At the ωB97M(2)//PBE0-D3(BJ) level, the gas-phase reaction Sn(hfac)2 + H2O → Sn(OH)(hfac) + Hhfac (hfac: hexafluoroacetylacetonato) (remark: not checked against measurements; the saddle lies below the separated products; the barrier from the reactants' complex may be much higher) shows an activation enthalpy at 298 K (one step, from separated reactants) of 43.2 kJ/mol.
According to rev-vdW-DF2, the reaction SiCl3* → SiCl2* + Cl* on Si-terminated Mo3Si(110) (remark: this method missed its lab check) has an activation barrier from the adsorbed reactant of 0.33 eV.
At the HSE06 on r2SCAN+rVV10 geometries level, the F_O point defect in R3c LiNbO3, located at the 180° domain wall with wall plane (11-20) (Y wall, q = +1, defect at rhombohedral fractional coordinates (0.875, 0.25, 0.625) of the non-polar parent, wall area per defect 82 Å²) (remark: not checked against measurements; uncorrected for its images' field, which can attract the wall) shows a binding energy to the wall (positive if they attract) of 0.058 eV and a size of its energy difference between the two domains of 0.000 eV.
At the RPA@PBEsol//r2SCAN+rVV10 level, HCl/α-cristobalite SiO2(101) with 4.9 NH2 nm⁻² (non-dissociative adsorption, θ = 0.61 nm⁻²) (remark: not checked against measurements; the surface is metastable, as it has a lower form; at best metastable, as a reacted form is lower in r2SCAN+rVV10) shows an adsorption energy (negative if bound) of -0.30 eV.
According to transition-state theory on optB88-vdW//r2SCAN+rVV10, the reaction C5H14NSi* + H2O → SiMe3(NMe2) + OH* at a full inhibitor layer of (dimethylamino)trimethylsilane (bound by SiMe3(NMe2) → SiC5H14N* + ½ H2; 2.0 per nm²) on bare Mo(110) slab (10 Pa gas pressure, 1.54 nm² cell) (remark: r2SCAN+rVV10 missed its lab check on layers' densities and losses) has a log10 of the reverse rate constant in s⁻¹ (250 °C) of 3.9, a Arrhenius activation energy of desorption of the gaseous product (250 °C) of 1.16 eV, a log10 of the rate constant of desorption of the gaseous product in s⁻¹ (250 °C) of 7.8 and a log10 of the reaction probability per collision (250 °C) of -4.2.
At the RPBE + defect scattering theory level, O at an interstitial site in HfSi (hafnium silicide) (Pnma) (remark: not checked against measurements; only the initial slope, as a whole at.% may add far less; spin-orbit coupling would change it) shows a residual resistivity in the dilute limit (averaged over directions) of 33.0 μΩ cm per at.%.
According to r2SCAN+rVV10, a capacitor stack at 0 V (film: wurtzite AlN (0001), both electrodes: B-terminated TiB2 (0001)) (8 cation planes thick, AlB2-type TiB2 strained to fit the film, abrupt single-domain model, at the interface that the polarization points away from) (remark: not checked against measurements) has a distance from the film's outermost cations to the electrode's first plane of 2.42 Å, a buckling of the electrode's first plane of 0.49 Å, a Bader charge of the nearer half of the electrode of 5.64 e/nm², a mean Bader charge of the film's outermost N of -2.29 e and a greatest height of the film's N beyond its outermost cations of 0.58 Å.
At the r2SCAN + Landauer transport level, the δ-Ni2Si(010) / 4 atomic planes of hcp Ru(0001) / δ-Ni2Si(010) junction (bottom-to-top order, 2:11:2 commensurate interface supercell (surface cells per layer), max. strain 2.3%, layer-to-layer twist of close-packed rows 1°, then 1°) (remark: this method missed its lab check on sharp joins of pure metals; an idealized interface) shows a specific resistance of 2.25 fΩ m², a mean electron reflection probability of 59.8 % and a Landauer conductance per area of 0.2654 ×10¹⁵ S/m².
At the r2SCAN meta-GGA level, non-polar orthorhombic (Pbcn) HfO2 with Ce on 6.25% of the cation sites, with the dopants filling adjacent cation planes in turn, normal to the polar phase's b axis (supercell of Hf30Ce2O64, σij = 0 for all components) (remark: not checked against measurements) shows an energy relative to the polar Pca21 phase of 22.4 meV per formula unit.
According to rev-vdW-DF2//r2SCAN+rVV10, Ta(OMe)5 adsorbed on hydroxylated α-Al2O3(0001), with 15.3 bridging OH per nm² (non-dissociative adsorption, θ = 0.73 nm⁻²) (remark: not checked against measurements; counts from the monomer, though the vapour can be largely dimers) has an adsorption energy (negative if bound) of -1.61 eV.
According to optB88-vdW//rev-vdW-DF2, the reaction NbH3(Cp)* → NbH3* + (Cp)* on Si-terminated NbSi2(10-12) (remark: this method puts whole depositions too far uphill; the surface itself rearranges) has a reaction energy (each species adsorbed separately) of 1.61 eV.
At the B3LYP-D4/C-PCM level, the second intermediate in the aqueous cleavage of the Si-Si bond of Si(SiH3)2(OH)-SiH3 (a cluster model of silicon) by HF2⁻ (1 further explicit water, etchant at 1 mol/L, associative path; at this point: with the bond broken and a new group on the center) shows a Si-Si distance (bond to the leaving group) of 4.048 Å, a Si-F distance (new bond) of 1.648 Å and an angle between the new bond and the bond to the leaving group of 104 degrees.
At the DFT (PBEsol) level, Hf0.25Zr0.75O2:Sr (3.12 cat%) in the monoclinic P21/c phase with compensating V_O on 1.56% of sites (fully relaxed, single Zr24Hf7SrO63 SQS) (remark: not checked against measurements) shows a calculated band gap (counting any defect levels) of 3.62 eV.
At the LAK on r2SCAN geometries level, an H atom (neighbours Ga at 1.67 Å (which has 4 O), Ga at 1.94 Å (4 O); nearest O at 2.43 and 2.52 Å) at an O vacancy holding two H (charge +1; as one H on metal and a hydroxyl; the missing O was bonded to 3 Ga; nearest metals Ga at 1.8 Å, Ga at 1.9 Å, Ga at 2.3 Å, Zn at 2.8 Å and Ga at 3.0 Å) in amorphous gallium zinc oxide with an atomic Ga:Zn ratio of 5:1 (remark: a learned potential made the glass; this form is never the stable one in HSE06) shows a net s spin on the atom (in its PAW sphere) of 0.005 electrons.
At the PBEsol on rescaled r2SCAN geometries level, B bound to the Co vacancy in intermetallic CoAl (Pm-3m) (remark: not checked against measurements; run without spin, though r2SCAN would give the crystal moments) shows a log10 of the vacancies per host atom needed to trap half of the B (100 °C) of -19.6, a log10 of the vacancies per host atom needed to trap half of the B (400 °C) of -11.3 and a log10 of the vacancies per host atom needed to trap half of the B (800 °C) of -7.5.
According to r2SCAN+rVV10, HfO2:B (Pca2₁, 6.25% cation-site substitution, 1.56% of O sites vacant for charge balance) (fully relaxed, single Hf30B2O63 SQS) has an effective coordination number of B of 3.0, a mean bond length of B of 1.389 Å, an effective coordination number of Hf of 6.6, a mean bond length of Hf of 2.125 Å, an effective coordination number of O of 3.1 and a mean bond length of O of 2.052 Å.